Calculated properties

r2SCAN+D3(BJ) run on strontium lanthanum zirconium oxide SrLa2ZrO6 (space group R3), neutral strontium antisite on the lanthanum site (site 1 of 2), 70-atom host supercell finished: total spin magnetic moment of the cell = 1 Bohr magnetons, largest local spin magnetic moment μ_spin = 0.086 Bohr magnetons
DFT (PBEsol) run on Sr-Ga-Al compound SrGa2Al6 (space group P4/mmm), silicon on the aluminum site (site 2 of 3), sublattice concentration 1/24 (remark: doubtful) finished: energy of substitution = 0.45 eV
DFT (PBEsol) run on Mg-Au-In compound MgAuIn, (110) film, thickness t ≈ 9 Å finished: a-axis lattice constant = 4.543 Å, unit-cell parameter b = 6.425 Å, average nearest-neighbor distance = 2.730 Å, thickness between the outermost atoms = 7.023 Å
SCAN+rVV10 run on Al2BAs3 (100) surface (space group I-4m2), 7.5 Å thick film finished: ionization potential (IP) = 5.02 eV
r2SCAN+rVV10 run on ordered Sn0.375Ge0.625Se0.625Te0.375 (space group Cm) finished: a-axis lattice constant = 9.321 Å, unit-cell parameter b = 8.081 Å, c = 12.31 Å
DFT (r2SCAN) run on YPd2Si (space group P63/mmc), (10-10) surface, 3.7 Å film finished: density of states within about 0.2 eV of the Fermi energy = 0.550 states/eV per atom
vdW-DF3-opt2 run on scandium indium sulfide Sc2InS (space group R3m) finished: calculated energy gap = 0.00 eV
DFT (PBEsol) run on potassium nickel sulfide K2Ni3S4 (space group Fddd), (010) face, 5.0 Å thick film finished: largest local spin magnetic moment μ_spin = 0.563 Bohr magnetons
DFT (PBEsol) run on Hf-V-Co compound Hf2V3Co (space group R-3m), neutral boron in an interstitial position, relative to the pure elements, supercell of 24 atoms finished: E_f = 0.38 eV
HSE12 run on Y5Zn2Bi (space group I4/mcm) finished: density of states within about 0.4 eV of the Fermi energy = 0.535 states/eV per atom
MEAM (force field) run on Pd-Ni compound Pd5Ni (space group R32) finished: G_H = 54.65 GPa, modulus of elasticity (Hill average) = 149.7 GPa, single-crystal elastic constant C11 = 280.7 GPa, single-crystal elastic constant C12 = 166.5 GPa, single-crystal elastic constant C13 = 133.2 GPa, single-crystal elastic constant C33 = 290.5 GPa
r2SCAN+D3(BJ) run on Sr-Mg-Ag-Sn compound SrMgAgSn2 (space group I-4m2), (100) face, 13.8 Å thick film finished: density of states within about 0.2 eV of the Fermi energy = 0.248 states/eV per atom
hybrid DFT (HSE06) run on cadmium mercury telluride CdHg5Te6 (space group P31m) finished: average volume per atom = 35.3 Å^3/atom
SevenNet-l3i5 (machine-learned potential) run on cesium barium cadmium oxide Cs2BaCd2O4 (space group C2/m), (010) face, 7.9 Å thick film finished: γ_surf = 0.35 J m-2
DFT (PBEsol) run on Ti6CoCu (space group I4/mmm) finished: minimum optical phonon frequency ω_min at the Γ point (imaginary modes negative) = 119.1 cm⁻¹
DFT (PBEsol) run on Ca-La-Al compound Ca2LaAl9 (space group R-3m), magnesium on the calcium site, sublattice concentration 1/8 finished: density of states within about 0.4 eV of the Fermi energy = 0.444 states/eV per atom
mBEEF run on Hf2NbSiC4 (space group Pmc21), neutral Hf vacancy (site 1 of 2), 32-atom cell, from the pure elements (remark: doubtful: it includes the strain energy of another functional's geometry) finished: E_f = 4.87 eV
DFT (r2SCAN) run on strontium nickel tantalum oxide Sr2NiTaO6 (space group I4/m), neutral nickel vacancy, 40-atom host supercell finished: density of states within about 0.4 eV of the Fermi energy = 0.139 states/eV per atom, total spin magnetic moment of the cell = 0.000 Bohr magnetons, largest local spin magnetic moment μ_spin = 0.567 Bohr magnetons
MACE-MPA-0 (machine-learned potential) run on copper zinc oxide Cu2ZnO3 (space group Pmmn) finished: formation energy per atom = -0.91 eV/atom
DFT (PBEsol) run on Sc2AsS (space group R-3m), lanthanum on the scandium site, sublattice concentration 1/14 finished: energy of substitution = 0.31 eV
r2SCAN+D4 run on Sr-Zn-Al compound Sr3Zn3Al (space group P-1), neutral zinc vacancy (next to 2 Zn), relative to the pure elements, supercell of 28 atoms finished: E_f = 0.69 eV
DFT (LDA) run on InSbTe3 (space group Pnma), sheet, 1 layer finished: calculated energy gap = 0.63 eV
DFT (r2SCAN) run on LuSc3C2F4 (space group Cm) (remark: doubtful: it relaxed to a cell whose proportions differ from the given one's by over 8%) finished: bulk modulus B = 90 GPa
DFT (r2SCAN) run on calcium zinc germanide CaZn3Ge2 (space group C2/m), (001) face, 13.5 Å thick film finished: density of states within about 0.2 eV of the Fermi energy = 0.249 states/eV per atom
r2SCAN+SOC run on Mo-Ru compound MoRu5 (space group P-6m2), tungsten on the molybdenum site, 16.7% W substitution finished: density of states within about 0.4 eV of the Fermi energy = 0.884 states/eV per atom
SOGGA run on Sc-Pd-Ag compound Sc2Pd2Ag (space group P4/mbm) (remark: doubtful: it includes the strain energy of another functional's geometry) finished: formation energy per atom = -0.64 eV/atom
PET-OMat-S (machine-learned potential) run on Ti4Rh2Pt2CuAg3Al4 (space group I-42m) finished: G_H = 34.23 GPa, modulus of elasticity (Hill average) = 95.42 GPa, maximum zone-centre vibrational frequency of the computational cell = 313.7 cm⁻¹, ΔH_mix relative to Ti2RhPtCu2Al2 (P-4m2) and Ti2RhPtAg2Al2 (P-4m2) = 3.785 meV atom⁻¹, ν_H = 0.394
DFT (r2SCAN) run on barium cobalt fluoride BaCoF6 (space group R-3m), neutral fluorine vacancy, relative to the pure elements, supercell of 32 atoms finished: E_f = 1.50 eV
DFT (PBEsol) run on Fe-Ni-Cu compound Fe2Ni3Cu (space group P4/mmm), (110) face, 5.3 Å thick film finished: density of states within about 0.2 eV of the Fermi energy = 1.050 states/eV per atom, largest local spin magnetic moment μ_spin = 2.979 Bohr magnetons
vdW-DF-cx run on ordered Hf0.6Zr0.2Ti0.2Se2, antimony on the selenium site (site 2 of 10) in a sheet, sublattice concentration 1/20 (remark: doubtful) finished: work function φ = 5.58 eV
DFT (r2SCAN) run on ordered HgS0.25Se0.75 (space group Pmn2_1), tellurium on the selenium site (site 2 of 2), sublattice concentration 1/12 finished: calculated ε(lowest unoccupied) − ε(highest occupied) = 0.000 eV
DFT (r2SCAN) run on Nb-Pd-Au compound Nb5Pd4Au (space group P4/mmm), (101) face, 11.1 Å thick film finished: γ_surf = 2.29 J m-2